Calculated properties

At the r2SCAN with HSE06 band edges level, the point defect F_S in ordered Mg0.8Cd0.2S (space group I-4m2) (4f position, fractional coordinates 0, 0.5, 0.05, optimal growth conditions for forming this defect) shows a defect formation energy at the valence band maximum (q = +1) of -0.76 eV, a defect formation energy at the valence band maximum (q = 0) of 1.97 eV and a defect formation energy at the valence band maximum (q = -1) of 4.31 eV.

According to r2SCAN with HSE06 band edges, the point defect Co_i in ceria (CeO2) (under the most favorable growth conditions for the defect) (remark: further charges may be stable) has a defect formation energy at the valence band maximum (q = +4) of -4.42 eV, a defect formation energy at the valence band maximum (q = +3) of -3.83 eV, a defect formation energy at the valence band maximum (q = +2) of -3.09 eV and a defect formation energy at the valence band maximum (q = +1) of 0.37 eV.

According to r2SCAN+rVV10 with HSE06 band edges, As on Se's site in SiSe2 (space group P21/c) (site 4e at 0.49 0.19 0.73, in the growth that favours it most) has a defect formation energy at the valence band maximum (q = +1) of 0.46 eV, a defect formation energy at the valence band maximum (q = 0) of 1.07 eV and a defect formation energy at the valence band maximum (q = -1) of 2.71 eV.

According to r2SCAN+rVV10 with HSE06 band edges, the point defect V_Te in monoclinic GaTe (Wyckoff 4i, x = 0.34, y = 0, z = 0.32, growth conditions giving the defect its lowest formation energy) has a defect formation energy at the valence band maximum (q = +2) of 1.95 eV, a defect formation energy at the valence band maximum (q = 0) of 1.84 eV, a defect formation energy at the valence band maximum (q = -1) of 2.61 eV, a defect formation energy at the valence band maximum (q = -2) of 3.64 eV, a defect formation energy at the valence band maximum (q = -3) of 5.51 eV and a defect formation energy at the valence band maximum (q = -4) of 7.36 eV.